## Ac4N2TeSeI2 in Cm
M08-SO results
computed band-gap energy: 3.21 eV

## Cs3Rb5S4 in Pm
DFT-HSE06 results
computed band-gap energy: 2.88 eV

## cubic SrCaCdGa in F-43m
AM05 results
computed band-gap energy: 0.00 eV

## tetragonal K2CsOI in P4/mmm
HSE12s results
computed band-gap energy: 1.73 eV